Simulation summary

DFT-r2SCAN run on Pd2 Sc1 Sn2 Ta1 (space group Pmn2_1) finished: size of the Ta NMR quadrupolar coupling CQ = 397 MHz, highest ν_NQR(Ta) = 81.2 MHz
r2SCAN+rVV10 run on Cs2 Hf1 Se3 (space group Cmcm) finished: size of the Hf NMR quadrupolar coupling CQ = 686 MHz, highest ν_NQR(Hf) = 136 MHz
DFT-r2SCAN run on Ba3Rh(BO3)3 (space group R-3) finished: size of the B NMR quadrupolar coupling CQ = 2.67 MHz, highest ν_NQR(B) = 1.34 MHz
DFT-r2SCAN run on F6 Hg1 K1 Rb1 (space group P3m1) finished: size of the K NMR quadrupolar coupling CQ = 1.11 MHz, highest ν_NQR(K) = 0.553 MHz
DFT-r2SCAN run on Mg3 Rh2 Ru1 Sn3 (space group P-62m) finished: size of the Ru NMR quadrupolar coupling CQ = 104 MHz, highest ν_NQR(Ru) = 31.1 MHz, Vzz(Rh) = 3.01 ×10²¹ V/m², quadrupole asymmetry parameter for rhodium = 0.00, Vzz(Sn) = 13.7 ×10²¹ V/m², quadrupole asymmetry parameter for tin = 0.89
DFT-r2SCAN run on CuGaTeS (space group Cc) finished: size of the S NMR quadrupolar coupling CQ = 11.6 MHz, highest ν_NQR(S) = 6.62 MHz
DFT-r2SCAN run on EuGd2BeO5 (space group P21/c) finished: size of the Be NMR quadrupolar coupling CQ = 0.261 MHz, highest ν_NQR(Be) = 0.147 MHz
DFT-r2SCAN run on In1 Ti6 Zn1 (space group P4/mmm) finished: size of the In NMR quadrupolar coupling CQ = 7.90 MHz, highest ν_NQR(In) = 1.32 MHz
DFT-r2SCAN run on Ba2 Cu3 F14 Sr1 (space group C2/c) finished: size of the Sr NMR quadrupolar coupling CQ = 26.4 MHz, highest ν_NQR(Sr) = 4.26 MHz
DFT-r2SCAN run on K1 O8 P2 Ru1 (space group P-1) finished: size of the Ru NMR quadrupolar coupling CQ = 29.5 MHz, highest ν_NQR(Ru) = 8.39 MHz, Vzz(P) = -5.15 ×10²¹ V/m², quadrupole asymmetry parameter for phosphorus = 0.18
DFT-r2SCAN run on Ba3 Mn1 N3 (space group P6_3/m) finished: size of the Mn NMR quadrupolar coupling CQ = 37.8 MHz, highest ν_NQR(Mn) = 11.3 MHz, Vzz(N) = 2.44 ×10²¹ V/m², quadrupole asymmetry parameter for nitrogen = 0.41, size of the N NMR quadrupolar coupling CQ = 1.21 MHz, highest ν_NQR(N) = 1.03 MHz
DFT-r2SCAN run on Ni2CuGa (space group P4/mmm) finished: size of the Cu NMR quadrupolar coupling CQ = 18.1 MHz, highest ν_NQR(Cu) = 9.06 MHz, Vzz(Ga) = -0.47 ×10²¹ V/m², quadrupole asymmetry parameter for gallium = 0.00, size of the Ga NMR quadrupolar coupling CQ = 1.93 MHz, highest ν_NQR(Ga) = 0.966 MHz